DFT results

1. Se (P3_221): r²SCAN+rVV10 basal-plane hole effective mass 3.2 mₑ, m*h,∥c 0.83 mₑ [observed: Se (trigonal, P3121): hole mass 1.4 m_e (density-of-states)]
2. C5H6N3NaO7 (P2_1/m): r²SCAN+rVV10 b-axis hole mass mh,b 3.5 mₑ, effective mass of holes in the [10−1] direction 7.1 mₑ
3. (NH4)2MnCl6 (I4/m): r²SCAN+U+rVV10 basal-plane hole effective mass 2.1 mₑ, m*h,∥c 1.1 mₑ
4. KNiAsF6 (P3): r²SCAN+U basal-plane hole effective mass 8.2 mₑ
5. Li2RhCl6 (P21/c): r2SCAN b-axis hole mass mh,b 2.9 mₑ, mh* (2° from a) 18 mₑ
6. PbAcO2Cl (I4mm): r²SCAN+rVV10 basal-plane hole effective mass 1.5 mₑ, m*h,∥c 1.9 mₑ
7. LiMn2P3O10 (P2_1/m): r²SCAN+U mh* (20° from c*) 25 mₑ
8. C5H3NOS (P2_1/c): r²SCAN+rVV10 mh* (3° from a) 4.3 mₑ, b-axis hole mass mh,b 21 mₑ, mh* (3° from c*) 48 mₑ
9. RbLi2(BH4)3 (P6_222): r2SCAN basal-plane hole effective mass 1.5 mₑ, m*h,∥c 7.5 mₑ
10. Ba4Pt3O9 (P1): r2SCAN mh* (3° from a) 5.3 mₑ, mh* (11° from c*) 31 mₑ
11. PbAl2GeO6 (C2/c): r2SCAN b-axis hole mass mh,b 5.0 mₑ, mh* at 14° from [101] 5.6 mₑ, mh* at 16° from [10−1] 9.1 mₑ
12. MgCr5S8 (I-4m2): r2SCAN basal-plane hole effective mass 1.8 mₑ, m*h,∥c 4.8 mₑ
13. Ca2YNbO6 (Pc): r2SCAN out-of-plane hole effective mass (⊥ ab) 4.5 mₑ, b-axis hole mass mh,b 9.7 mₑ, mh* along a 11 mₑ
14. LiNiMnO4 (Imma): r²SCAN+U m*h,∥c 1.4 mₑ, b-axis hole mass mh,b 2.2 mₑ, mh* along a 3.0 mₑ
15. MoO(P2O7) (C2/m): r²SCAN+rVV10 b-axis hole mass mh,b 2.6 mₑ
16. C30H28CuN8O6S2 (P-1): r²SCAN+rVV10 effective mass of holes in the [110] direction 3.3 mₑ
17. Sc2OSe2 (C2/m): r2SCAN hole eff. mass (13° from bc-plane normal) 0.45 mₑ, hole effective mass at 13° from the c axis 0.98 mₑ, b-axis hole mass mh,b 1.2 mₑ
18. CsSbSiS4 (P2_1/m): r²SCAN+rVV10 b-axis hole mass mh,b 1.7 mₑ, hole eff. mass (20° from bc-plane normal) 2.1 mₑ, mh* at 7° from [10−1] 3.2 mₑ
19. V4O5F7 (P1): r²SCAN+U effective mass of holes in the [110] direction 7.9 mₑ
20. KLiZn2Cl6 (C2/c): r²SCAN+rVV10 mh* (18° from a) 4.7 mₑ, mh* (18° from c*) 8.2 mₑ, b-axis hole mass mh,b 16 mₑ
21. CsPbSeF (R-3m): r²SCAN+rVV10 basal-plane hole effective mass 0.62 mₑ, m*h,∥c 28 mₑ
22. AgICl2 (C2/m): r²SCAN+rVV10 b-axis hole mass mh,b 0.50 mₑ, mh* (10° from c*) 2.2 mₑ, mh* (10° from a) 5.8 mₑ
23. C7H5N3O6 (P-1): r²SCAN+rVV10 effective hole mass along a direction 12 degrees from the crystallographic b axis 4.7 mₑ, mh* (22° from a) 9.4 mₑ, mh* (12° from c*) 20 mₑ
24. LiBiMgO4 (Imma): r2SCAN mh* along a 1.5 mₑ, m*h,∥c 28 mₑ
25. Mg30NiCrO32 (P4/mmm): r²SCAN+U m*h,∥c 13 mₑ
26. RbHoO2 (R-3m): r2SCAN basal-plane hole effective mass 1.8 mₑ, m*h,∥c 3.4 mₑ
27. Tl3GdI6 (C2): r²SCAN+rVV10 b-axis hole mass mh,b 0.50 mₑ, hole eff. mass (4° from bc-plane normal) 0.60 mₑ, hole effective mass at 4° from the c axis 1.4 mₑ
28. Ag2GeTeO6 (R3): r2SCAN basal-plane hole effective mass 2.9 mₑ, m*h,∥c 1.3 mₑ
29. CsNpTeSe (R3m): r²SCAN+rVV10 basal-plane hole effective mass 0.67 mₑ
30. (H3O)I·2H2O (Cc): r²SCAN+rVV10 m*h,∥c 1.1 mₑ, b-axis hole mass mh,b 1.2 mₑ
31. wadeite-type K2Si4O9: r2SCAN basal-plane hole effective mass 4.1 mₑ, m*h,∥c 1.6 mₑ
32. AgGa2VO6 (C2/c): r2SCAN mh* (14° from c*) 6.5 mₑ, mh* (14° from a) 13 mₑ, b-axis hole mass mh,b 32 mₑ